Relaxed structures from a DFT study of these cases:
- bulk wurtzite Ga0.67Sc0.33N; ordered alloy with zigzag chains of the rarer cation, stress-free
- bulk fluorite-type CoSi2; stress-free
- a shorted capacitor of wurtzite Ga0.67Sc0.33N (0001) between Si-ended CoSi2(111) electrodes; 8 cation planes thick, ordered alloy with zigzag chains of the rarer cation, fluorite-type CoSi2 strained to fit the film, abrupt single-domain model

They can include metastable forms, forms that only their symmetry keeps from distorting, and reference structures, such as a clean host or a free molecule. Many lattices were held, and may come from another functional. Learned potentials proposed many of the starting structures, and made any amorphous part.

A periodic stack of film and electrode (21 Co, 48 Ga, 72 N, 24 Sc and 42 Si atoms), relaxed in r2SCAN+rVV10 with its third lattice vector free:
207
Lattice="0 9.9162 0 -8.5869 4.9581 0 2.7001 1.2109 30.0752" pbc="T T T"
Ga -5.655 3.41 0.178
N 0.069 6.861 1.822
N -0.011 3.222 1.912
N -5.643 6.717 1.899
N -2.837 8.201 1.899
N -5.974 9.94 1.902
N -2.922 11.626 1.931
N -2.852 4.958 2.002
N -0.154 10.01 1.979
N -5.669 13.175 2.056
Sc -6.712 5.012 2.511
Sc -0.838 5.059 2.533
Ga -3.795 6.624 2.529
Ga -6.727 8.233 2.527
Ga -0.999 8.332 2.52
Sc -3.93 9.895 2.477
Ga -1.069 1.707 2.559
Ga -3.8 3.32 2.588
Ga -6.721 11.631 2.568
N -1.092 1.79 4.497
N -3.908 3.252 4.526
N -3.907 6.722 4.479
N -6.783 8.179 4.472
N -1.063 8.207 4.473
N -6.782 11.689 4.508
N -6.655 4.992 4.628
N -0.869 5.005 4.621
N -3.817 9.936 4.602
Ga -0.033 3.296 5.139
Sc -2.919 4.99 5.105
Ga -5.745 6.663 5.132
Ga -2.903 8.263 5.13
Sc -5.843 9.932 5.145
Sc -0.108 9.959 5.111
Ga -5.756 13.228 5.137
Ga -0.028 6.702 5.158
Ga -2.926 11.616 5.153
N 0.032 3.231 7.081
N -5.682 6.745 7.079
N 0.031 6.752 7.094
N -2.829 8.194 7.079
N -2.84 11.689 7.098
N -5.69 13.154 7.086
N -2.97 4.989 7.208
N -5.854 9.946 7.244
N -0.127 9.95 7.215
Ga -1 1.716 7.744
Ga -3.855 3.31 7.741
Sc -6.664 4.992 7.684
Sc -0.931 4.99 7.702
Ga -3.849 6.668 7.741
Ga -6.725 8.248 7.748
Ga -0.999 8.268 7.747
Sc -3.804 9.939 7.709
Ga -6.723 11.645 7.75
N -1.059 1.786 9.684
N -3.917 3.252 9.684
N -3.919 6.735 9.684
N -6.794 8.187 9.684
N -1.058 8.196 9.687
N -6.789 11.712 9.688
N -6.631 4.993 9.795
N -0.908 4.993 9.808
N -3.772 9.947 9.818
Ga -0.039 3.307 10.345
Sc -2.943 4.994 10.328
Ga -5.759 6.674 10.333
Ga -2.892 8.258 10.333
Sc -5.827 9.948 10.276
Sc -0.085 9.949 10.296
Ga -2.895 11.641 10.327
Ga -5.755 13.229 10.332
Ga -0.033 6.675 10.351
N 0.027 3.244 12.286
N 0.039 6.736 12.293
N -5.696 6.752 12.272
N -2.819 8.187 12.268
N -2.82 11.711 12.261
N -5.682 13.16 12.272
N -0.112 9.943 12.411
N -5.859 9.951 12.381
N -2.966 5.001 12.459
Sc -3.8 9.949 12.83
Sc -0.918 4.991 12.945
Ga -3.87 6.699 12.939
Ga -6.722 8.27 12.936
Ga -0.995 8.255 12.939
Ga -6.705 11.641 12.934
Ga -0.996 11.633 12.929
Ga -3.851 13.209 12.936
Sc -6.649 14.91 12.893
N -3.966 6.791 14.875
N -6.807 8.212 14.88
N -1.067 8.17 14.88
N -3.752 9.946 14.908
N -6.758 11.712 14.878
N -1.066 11.689 14.863
N -3.916 13.128 14.872
N -6.605 14.913 14.999
N -0.908 4.991 15.083
Sc -3.003 5.018 15.395
Sc -0.081 9.932 15.443
Ga -0.045 3.265 15.547
Ga 0.008 6.69 15.541
Ga -2.912 8.292 15.528
Sc -5.775 9.948 15.47
Ga -2.899 11.595 15.52
Ga -5.733 13.23 15.55
Ga -5.786 6.704 15.561
N -0.039 3.17 17.502
N -3.037 5.071 17.478
N 0.107 6.733 17.495
N -5.772 6.795 17.516
N -2.866 8.245 17.467
N -0.1 9.872 17.514
N -2.841 11.637 17.461
N -5.626 13.196 17.496
N -5.814 9.962 17.555
Sc -0.991 4.994 17.858
Ga -0.975 8.239 18.127
Ga -3.771 13.271 18.115
Sc -6.677 14.909 18.114
Ga -3.911 6.745 18.166
Ga -6.803 8.327 18.197
Ga -1.023 11.482 18.199
Ga -6.607 11.642 18.185
Sc -3.818 9.948 18.343
Si -4.548 5.694 20.421
Si 1.545 7.844 20.445
Si -2.023 8.594 20.394
Si -5.799 9.235 20.425
Si 0.372 11.4 20.408
Si -3.41 12.178 20.399
Si -0.887 5.024 20.564
Co -4.091 7.863 20.8
Co -1.712 10.783 20.826
Co -5.436 11.358 20.943
Co -6.606 14.923 20.873
Co 0.782 3.583 20.976
Co -2.946 4.303 21.105
Co -0.484 7.158 21.072
Si -6.145 7.12 21.685
Si -0.087 9.318 21.722
Si -3.722 10.006 21.671
Si -1.294 2.916 21.839
Si -2.531 6.435 21.811
Si -5.004 13.501 21.81
Si 1.137 5.722 21.859
Si -4.102 7.846 23.161
Si 1.987 9.941 23.21
Si -1.7 10.736 23.2
Si 0.736 3.595 23.278
Si -5.414 11.441 23.277
Si -2.952 4.312 23.37
Si -0.495 7.1 23.352
Co -6.135 7.099 23.909
Co -3.713 10.041 23.91
Co -0.088 9.262 23.978
Co -2.557 6.433 24.133
Co -5.021 13.536 24.126
Co 1.135 5.671 24.232
Co -1.273 12.816 24.209
Si -5.702 9.21 24.447
Si 0.429 11.356 24.548
Si -2.142 8.604 24.653
Si 1.495 7.867 24.787
Si -3.379 12.147 24.85
Si -4.602 5.753 24.892
Si -0.989 5.045 24.976
Si 2.345 2.278 26.189
Si -3.942 10.174 26.186
Si -0.232 9.408 26.257
Si -2.689 6.577 26.432
Si -5.184 13.626 26.387
Si 0.779 5.875 26.515
Co -6.081 9.479 26.535
Si -1.521 12.964 26.503
Co 0.228 11.58 26.709
Co -2.329 8.803 26.851
Co 1.329 7.983 27.049
Co -3.605 12.137 27.291
Co -4.703 6.023 27.417
Co -1.132 5.068 27.503
Si -4.468 8.334 27.627
Si 1.742 10.133 27.607
Si 0.816 3.63 27.656
Si -0.822 7.427 27.713
Si -1.676 10.873 27.7
Si -5.731 11.348 27.67
Si -3.293 14.258 27.737
N -3.863 13.145 29.179
N 1.34 3.244 29.337
N -4.185 9.009 29.288
N 1.606 9.582 29.346
N 2.388 6.318 29.433
N -1.218 4.541 29.516
N -1.057 7.796 29.46
N -1.287 11.023 29.514
N -3.978 6.114 29.615
Sc -3.425 11.071 29.801
Sc 2.602 1.486 29.903
Sc 0.072 6.052 29.903
Ga -2.954 7.704 30.039
Ga -0.217 9.456 30.046
Ga -5.741 13.122 29.955
Ga 2.668 4.48 30.064
Ga -0.434 12.782 30.068
